Computed values

compound  symmetry  system  method  remark  DOS near E<sub>F</sub> (about ±0.4 eV) [states/eV per atom]
VMo3SSe7  Pm  -  LDA  -  0.324
TiNiSi-type TiPtGe  -  -2.25% biaxial strain in the (001) plane  mTASK  doubtful: the average over energy may be far from the value at the Fermi level itself, and can even change the other way  0.306
Ni<sub>2</sub>AgAuSe<sub>8</sub>  C2/m  -  r2SCAN  -  0.450
Pt2Ag5Au5  Pmmm  +2% uniaxial strain along [010]  MS-B86bl  -  0.387